MgAg3Ga3 intermetallic, (10-11)-cut slab, thickness ≈ 13 Å, indices referred to the ordered cell, Zn substituted for the outermost Ag / PBEsol / mean nearest-neighbor separation: 2.619 Å / vertical distance between the top and bottom atoms: 9.911 Å / minimum distance d_min from a substitution site to any atom in the rest of the slab: 2.529 Å
PbCd2STe2 in P3m1, No. 156, neutral V(S), pure-element reservoirs, 24-atom supercell / r2SCAN / formation energy: 2.00 eV
MnCo5 intermetallic in P4/mmm, No. 123 / MEAM (force field) / lowest zone-center optical phonon frequency (negative if imaginary): 95.84 1/cm
CdGa2SnO6 (cadmium gallium tin oxide) in C2/c, No. 15, In(Sn), on 1 of 4 sublattice sites / r2SCAN / ΔE_sub: 2.21 eV
SrHfO3 in Pnma, Mg substituting for Hf, 1 in 8 / WC / total magnetic moment per cell: 2 Bohr magnetons / maximum atom-resolved spin moment: 0.260 Bohr magnetons
In3GaAl2As6 (indium gallium aluminum arsenide) in Cm, No. 8, neutral Al(As) (next to 1 Al and 3 In), pure-element reservoirs, 36-atom supercell / r2SCAN / formation energy: 3.12 eV
MnCr2GeSe6 in R3, No. 146, neutral V(Cr) (site 1 of 2), supercell of 30 atoms / PBEsol / DOS within ~0.4 eV of EF: 0.378 states/eV per atom / spin polarization near EF: 30.91 % / total magnetic moment per cell: 21.78 Bohr magnetons / maximum atom-resolved spin moment: 3.096 Bohr magnetons
Sc5Ge3 in Fmmm / LDA / DOS within ~0.4 eV of EF: 1.078 states/eV per atom
HfPdNiAl intermetallic in P63mc, No. 186, Cu(Ni), on 1 of 8 sublattice sites / HSE06 / ΔE_sub: 0.49 eV
HfZrSiGeO8 in I-4m2, No. 119 / SevenNet-0 (machine-learned potential) / Debye temperature from elastic wave velocities: 555.6 K
V6AlSn in Pm-3, neutral Al vacancy, 32-atom cell, from the pure elements / r2SCAN+SOC / formation energy: 4.27 eV
Ni2Cu intermetallic in C2/c, No. 15 / r2SCAN+rVV10 / net magnetization: 0.40 μ_B/atom